First-principles data

At the r²SCAN-D4/SMD//B3LYP-D4 with no outer waters level, the aqueous conversion of [Pb(NH2OH)2(H2O)3]²⁺ (roughly square pyramidal, singlet, ligand bound by 1 O on N and 1 amine N, protonated at O on N and amine N) to [Pb(NH2OH)2(H2O)]²⁺ (trigonal pyramidal, singlet, ligand bound by 2 O on N, protonated at amine N ×2) (balanced by liquid water; ligand, in any protonation state: hydroxylamine) (remark: not checked against measurements) shows a standard ΔG at 25 °C of 4.9 kJ/mol.
At the PBE0-D3(BJ)/SMD//B3LYP-D4 with no outer waters level, the aqueous conversion of [Au(C2H5NO2)(OH)(H2O)2]²⁺ (square planar, singlet, ligand bound by 1 amine N, protonated at carboxyl O) to [Au(C2H4NO2)(H2O)2]²⁺ (square planar, singlet, ligand bound by 1 amine N and 1 carboxyl O) (balanced by liquid water; ligand, in any protonation state: glycinate) (remark: not checked against measurements) shows a standard ΔG at 25 °C of -13.4 kJ/mol.
According to ωB97M-V/SMD//B3LYP-D4 with no outer waters, the aqueous conversion of [Co(NH3)5(H2O)]²⁺ (octahedral, quartet) to [Co(NH3)5]²⁺ (trigonal bipyramidal, quartet) (balanced with H2O(l)) (remark: not checked against measurements) has a standard ΔG at 25 °C of 11.7 kJ/mol.
According to PBE0-D3(BJ)/SMD//B3LYP-D4 with no outer waters, the aqueous conversion of [AsO2(HO2)2(OH)]²⁻ (trigonal bipyramidal, singlet, ligand bound by 2 O, protonated at O ×2) to [AsO(HO2)2(OH)3]²⁻ (octahedral, singlet, ligand bound by 2 O, protonated at O ×2) (balanced by liquid water; ligand, in any protonation state: peroxide) (remark: not checked against measurements) has a standard ΔG at 25 °C of 24.2 kJ/mol.
At the r²SCAN-D4/SMD//B3LYP-D4 with no outer waters level, the aqueous conversion of [Cu(C2H3N3)(H2O)5]²⁺ (octahedral, doublet, ligand bound by 1 ring N, protonated at ring N) to [Cu(C2H3N3)(H2O)4]²⁺ (square pyramidal, doublet, ligand bound by 1 ring N, protonated at ring N) (balanced by liquid water; ligand, in any protonation state: 1,2,4-triazole) (remark: not checked against measurements) shows a standard ΔG at 25 °C of 5.9 kJ/mol.
At the r²SCAN-D4/SMD//B3LYP-D4 with no outer waters level, the aqueous conversion of [WOF2(OH)(H2O)2] (distorted octahedral, doublet) to [WOF2(OH)(H2O)] (trigonal bipyramidal, doublet) (balanced with H2O(l)) (remark: not checked against measurements) shows a standard ΔG at 25 °C of 7.4 kJ/mol.
At the r²SCAN-D4/SMD//B3LYP-D4 with no outer waters level, the aqueous conversion of [TiCl(H2O)5]³⁺ (octahedral, singlet) to [TiCl(H2O)6]³⁺ (pentagonal bipyramidal, singlet) (balanced by liquid water) (remark: not checked against measurements) shows a standard ΔG at 25 °C of -2.0 kJ/mol.
At the LC-ωPBE-D3(BJ)/SMD//B3LYP-D4 with no outer waters level, the aqueous conversion of [Ni(C2H8N2)(OH)(H2O)3]⁺ (octahedral, triplet, ligand bound by 2 amine N) to [Ni(C2H8N2)(OH)(H2O)2]⁺ (square pyramidal, triplet, ligand bound by 2 amine N) (balanced by liquid water; ligand, in any protonation state: ethylenediamine) (remark: not checked against measurements) shows a standard ΔG at 25 °C of -0.4 kJ/mol.